DFT results

1. Cs2RbInF6 (space group R-3): r²SCAN calculated E_gap 6.39 eV
2. HfSH2 (space group R3m), on the lattice of HfSeH2: HSE calculated E_gap 1.18 eV